[LAK on r2SCAN geometries] amorphous GaZnO_x (Ga/Zn = 5/1), Ga atom (bonded to 4 O; 3.43 Å from the defect) at an O vacancy holding one H (charge +1; as H on metal; the missing O was bonded to 3 Ga; nearest metals Ga at 1.8 Å, Ga at 2.2 Å, Ga at 2.4 Å, Ga at 3.3 Å and Ga at 3.5 Å) (remark: such values missed their lab check; a learned potential made the glass): NQCC C_Q for Ga-71 = 21.1 MHz
[r2SCAN+rVV10] a-C:H network whose H atomic fraction is 36% (represented by C₉₆H₅₄), one H2 molecule, TS at the bottleneck of a single cell, center 1.87 Å from the nearest atom of the guest-free glass, closest contact d(H···H) = 1.81 Å (remark: the glass is a bond-switching model): guest harm. vib. freq. (highest, glass fixed) = 4410 cm^-1, 2nd highest harmonic eigenfrequency of the guest with the glass immobilised = 680 cm^-1, guest harm. vib. freq. (3rd highest, glass fixed) = 490 cm^-1, 4th largest harmonic wavenumber of the guest species with the host immobilized = 350 cm^-1, 5th largest harmonic wavenumber of the guest species with the host immobilized = 190 cm^-1
[transition-state theory on r2SCAN+rVV10] single In adatom on H-terminated Si(111) (one H per surface Si atom) (remark: this method missed its lab check on barriers; a lower site between the capping atoms may have been missed; only a scale, as the barrier is under 3 kT): rate constant k_hop(100 °C) per path, easiest direction = 5.2e+10 s⁻¹, rate constant k_hop(250 °C) per path, easiest direction = 1.2e+11 s⁻¹, rate constant k_hop(400 °C) per path, easiest direction = 1.8e+11 s⁻¹
[LDA] hexagonal layered GaN with the atomic layers fixed flat, εxx = εyy = 0% referred to the wurtzite phase's (0001) plane (remark: not checked against measurements): unit-cell edge length a = 3.153 Å, unit-cell edge c = 5.009 Å
[ωB97M-V//PBE0-D3(BJ)] gas-phase reaction LaMe3 + H2O → LaMe2(OH) + CH4 (remark: not checked against measurements; the reactants first form a complex; the barrier from the reactants' complex may be much higher): ΔH^‡ at 298 K for one step, referenced to isolated reactants = -79.3 kJ mol⁻¹, ΔG‡ (298 K, 1 bar), one step, relative to separated reactants = -37 kJ mol⁻¹, ΔG‡ (500 K, 1 bar), one step, relative to separated reactants = -8 kJ mol⁻¹, ΔG‡ (700 K, 1 bar), one step, relative to separated reactants = 21 kJ mol⁻¹
[r2SCAN+rVV10] surface-hydroxylated m-ZrO₂(-111) (4.5 OH_br/nm²), O atom (bonded to Mo, and to Zr of the surface) of intact adsorbed MoO2Cl2, θ = 0.75 nm⁻² (remark: a bond of the surface opens): oxygen–molybdenum bond length = 1.75 Å, d(O–Zr_surf) = 2.24 Å, height h above the top non-H atom of the adsorbate-free slab = 0.4 Å
[ωB97M-V//r2SCAN+rVV10] stepped 4H-SiC(000-1) surface with bilayer steps, H-terminated except at the reaction site, reaction BH3(g) → BH2* + H* (dissociative adsorption) at two neighbouring atoms of a step's edge (bare Si and bare Si), 2.62 nm² simulation cell (remark: not checked against measurements; a structure isn't fully relaxed; its electronic state is in doubt): reaction energy ΔE, separated reactants → product = -2.87 eV
[rev-vdW-DF2] CHNH₂(a) → CHNH(a) + H(a) step on the C49-TiSi₂(021) slab terminated by Si (bulk cell with a < c < b) (remark: this method missed its lab check; the surface itself rearranges): activation barrier relative to the adsorbed reactant = 0.92 eV
[PBEsol ΔSCF on r2SCAN+rVV10 geometries] Ru(0001), with a quarter layer of O in hcp hollows (2×2), C atom (bonded to 3 H and C) of intact adsorbed BuSH, coverage 0.99 per nm² (remark: its lab check passed, but had no case like this): BE(C 1s) relative to the Fermi edge with single-line experimental calibration = 284.19 eV
[PBEsol] LuAlSi [Cmcm, orthorhombic], crystal structure from r2SCAN, cell edges a, c, b in order of increasing length: ρλ along the a axis at constant λ = 12.5 ×10⁻¹⁶ Ω m², resistivity–mean free path product for transport along b, constant-λ approximation = 29.2 ×10⁻¹⁶ Ω m², c-axis ρ₀λ figure of merit in the constant-mean-free-path approximation = 20.4 ×10⁻¹⁶ Ω m², ρλ (constant λ, from direction-averaged σ) = 18.4 ×10⁻¹⁶ Ω m²
[B3LYP-D4/C-PCM with no outer waters] CoCl₄(OH)²⁻ (aq), trigonal bipyramidal, quintet: shortest Co–Cl bond length = 2.284 Å, longest Co–Cl bond length = 2.531 Å, Co–OH bond length = 1.851 Å
[r²SCAN] ZrN [Fm-3m, cubic], (111) coherent twin boundary with an anion twin plane (remark: not checked against measurements): fault energy per unit area = 1022 mJ/m²
[HSE06 + Boltzmann transport with a constant relaxation time] Ca₂Pd₂In [C2/c, monoclinic], r2SCAN-relaxed structure, b < c < a (remark: the same calculation in r2SCAN missed its lab check on Hall coefficients for a constant mean free path; the mean Hall coefficient's sign depends on the scattering that is assumed): 295 K ordinary Hall coeff. (low field, avg. over directions, − for electrons, + for holes) = -3.63 ×10⁻¹⁰ m³/C
[RPBE at r2SCAN's lattice] alpha-quartz SiO₂, B-for-Si substitution adjacent to a Na interstitial defect, charge +1, C1 symmetry, local vibrational mode: the 3rd highest of 4, in a phonon gap (remark: its lab check passed, but had no case like this): mode frequency (harmonic) = 888 cm^-1
[optB88-vdW//rev-vdW-DF2] Al(C2H5)F adsorbed on Al-terminated Al3Ti(110) (remark: the same calculation in rev-vdW-DF2 missed its lab check): E_form using solid Al and CH₄, HF and H₂ gases as references = -1.41 eV
[r2SCAN+rVV10//rev-vdW-DF2] decomposition of surface-bound SiHF₂ to surface-bound SiF₂ and hydrogen adatom on Ir(111) (remark: the same calculation in rev-vdW-DF2 missed its lab check; the saddle is mainly another motion than the bond's breaking): activation barrier relative to the adsorbed reactant = 0.05 eV
[r²SCAN] amorphous indium zinc oxide (In:Zn = 1:1 in atomic ratio) with interstitial hydrogen, total charge -1, r(H–Zn)₁ = 1.65 Å, r(H–Zn)₂ = 1.81 Å, r(H···O) = 2.47 Å to the nearest O (remark: a learned potential made the glass; this method's wavenumbers just missed their lab check): top harmonic frequency among the H vibrations = 1605 cm^-1, Bader charge on H = -0.46 e
[ωB97M(2)//PBE0-D3(BJ)] gas-phase reaction [Ga(tBu)3]2 → 2 Ga(tBu)3 (remark: the dimer is a loose pair): heat of dissociation at 298 K = 34.9 kJ mol⁻¹
[HSE06 band edges on the r2SCAN+rVV10 line-up] short-circuited TiN(111)/AlN(0001)/TiN(111) capacitor with a wurtzite film and N-terminated electrodes, tFE = 8 cation layers, TiN (rock salt) strained to the FE, abrupt interfaces, single domain (remark: this method missed its lab check; an electrode reconstructed; sensitive to the k-mesh): electron SBH at the interface on the tail side of the polarization vector = 2.83 eV, n-type Schottky barrier with polarisation pointing towards the interface = 3.23 eV, Φp (P pointing away from the interface) = 2.85 eV, hole barrier height for polarization directed toward the interface = 2.45 eV
[PBEsol] YNiAl₂ [Cmcm, orthorhombic], crystal structure from r2SCAN, cell edges a, c, b in order of increasing length: ballistic conductance per unit area across the (111) plane = 0.488 ×10¹⁵ S/m²
[HSE06] Ti₅CuSb₃ [P6₃/mcm, hexagonal], crystal structure from r2SCAN: ballistic conductance per unit area across the (0001) plane = 0.404 ×10¹⁵ S/m², ballistic conductance per unit area across the (10-10) plane = 0.256 ×10¹⁵ S/m², ballistic conductance per unit area across the (11-20) plane = 0.260 ×10¹⁵ S/m², ballistic conductance per unit area across the (10-11) plane = 0.368 ×10¹⁵ S/m²
[RPBE//rev-vdW-DF2] MoO₂Br adsorbed on Mo(110) with an O precoverage of 10.7 nm⁻², periodic surface cell of 1.12 square nanometres (remark: the same calculation in rev-vdW-DF2 missed its lab check on clean surfaces; the layer rearranges into a higher form than its reference, and a lower one may exist; an adsorbed state may be short-lived; the layer has a lower arrangement that the search missed): coverage-induced change in adsorption energy from the clean surface (positive if weaker) = 1.65 eV
[RPBE//rev-vdW-DF2] the reaction acac* → CH3C(O)CHC(CH2)O* + H* on Co/Si-terminated CoSi(100), acac: acetylacetonate: activation barrier relative to the adsorbed reactant = 0.69 eV
[r2SCAN-D4//ωB97X-D3(BJ)] gaseous YCp, name: (cyclopentadienyl)yttrium (remark: not checked against measurements): E(neutral) − E(anion) at the anion's equilibrium geometry = 0.88 eV